DFT results

According to r²SCAN linear response, barium cuprate (space group P4<sub>2</sub>/mmc) (remark: above the gap, and may be far too high) has a linear-response magnon bandwidth W of 584 meV.
At the DFT-r2SCAN level, K<sub>2</sub>BaBi<sub>3</sub>MnFe<sub>5</sub>O<sub>15</sub> (space group P-1) shows a maximum local magnetic moment of 3.64 μ_B, a saturation magnetic polarisation J<sub>s</sub> of 0.00 T and an E(lowest non-FM order) − E(FM) of -333 meV per magnetic atom.
At the DFT-r2SCAN level, HfV<sub>3</sub>Al<sub>12</sub> intermetallic (space group P4<sub>2</sub>/mnm) shows a total magnetic moment per atom of 0.06 μB/atom.
At the r²SCAN+U+rVV10 level, nickel molybdenum oxide (NiMo<sub>2</sub>O<sub>7</sub>) (space group C2) shows a total magnetic moment per atom of 0.00 μB/atom.
At the r²SCAN+rVV10 level, titanium tin oxide (TiSn<sub>3</sub>O<sub>5</sub>) (space group P2<sub>1</sub>/c) shows a volume of 16.7 Å^3/atom.
At the r²SCAN+rVV10 level, magnesium zirconium tin oxide (MgZr<sub>2</sub>SnO<sub>6</sub>) (space group Pc) shows a volume of 12.6 Å^3/atom.
At the DFT-r2SCAN level, strontium diiodide(110) (space group Fm-3m) shows a surface energy γ of 0.17 J m⁻².
At the r²SCAN+U level, Cr5VO10 (space group P-1) shows a volume of 9.9 Å^3/atom.